Calculated properties

formula, case, theory, remark, result
a-SiO2 (4.1 OH/nm²), "reaction [C4H12NSi]* + Ru(dmbd)(CO)3 → [C4H12NSi]Ru(dmbd)(CO)2* + CO (Ru(dmbd)(CO)3 = tricarbonyl(2,3-dimethylbutadiene)ruthenium) at a full inhibitor layer of bis(dimethylamino)dimethylsilane (bound by SiMe2(NMe2)2 + H* → SiC4H12N* + C2H7N; 2.1 per nm²), at a gas pressure of 10 Pa, in a 1.45 nm² simulation cell", transition-state theory on optB88-vdW//r²SCAN+rVV10, not checked against measurements; an unconfirmed saddle; one patch of a glass that a learned potential made; the slab has a lower form; with estimated vibrations, "log10(net TOF / s⁻¹) at 150 °C, without competing reactions -15.0; log10(net TOF / s⁻¹) at 250 °C, without competing reactions -12.8; log10(net TOF / s⁻¹) at 350 °C, without competing reactions -11.3"
a-Al2O3 (7.2 OH/nm²), "reaction C5HF6O2* + H2 → Hhfac + H* at a full inhibitor layer of hexafluoroacetylacetone (enol) (bound by Hhfac + OH* → C5HO2F6* + H2O; 2.7 per nm²), at a gas pressure of 10 Pa, in a 1.11 nm² simulation cell", transition-state theory on r²SCAN+rVV10, this method missed its lab check on layers' densities and losses; one patch of a glass that a learned potential made; the loss may only thin the layer; the slab has a lower form, "log10(net TOF / s⁻¹) at 150 °C, without competing reactions -20.1; log10(net TOF / s⁻¹) at 250 °C, without competing reactions -15.0; log10(net TOF / s⁻¹) at 350 °C, without competing reactions -11.9; log10(net TOF / s⁻¹) at 450 °C, without competing reactions -9.9"
bare ruthenium(0001), "reaction C2H5O* → C2H5* + O* at a full inhibitor layer of ethanol (bound by EtOH → C2H5O* + ½ H2; 5.7 per nm²), A = 1.57 nm² per cell", transition-state theory on optB88-vdW//r²SCAN+rVV10, "r2SCAN+rVV10 missed its lab check on layers' densities and losses; the loss may only thin the layer; the product can fall back, so it assumes a further step that takes 1 s; the products may lie far above their lowest places; the reference surface relaxed to a lower form; with estimated vibrations", "log10(net TOF / s⁻¹) at 150 °C, without competing reactions -3.6; log10(net TOF / s⁻¹) at 250 °C, without competing reactions -2.9; log10(net TOF / s⁻¹) at 350 °C, without competing reactions -2.5; log10(net TOF / s⁻¹) at 450 °C, without competing reactions -2.2"
bare tungsten(110), "reaction MoOCl4 → MoOCl3* + Cl* at a full inhibitor layer of (dimethylamino)trimethylsilane (bound by SiMe3(NMe2) → SiC5H14N* + ½ H2; 2.0 per nm²), less one molecule per cell,, at a gas pressure of 10 Pa, in a 1.48 nm² simulation cell", transition-state theory on rev-vdW-DF2//r²SCAN+rVV10, not checked against measurements; its electronic state is in doubt; with estimated vibrations, "log10(net TOF / s⁻¹) at 250 °C, without competing reactions 4.2; log10(net TOF / s⁻¹) at 400 °C, without competing reactions 4.1; log10(net TOF / s⁻¹) at 550 °C, without competing reactions 4.1"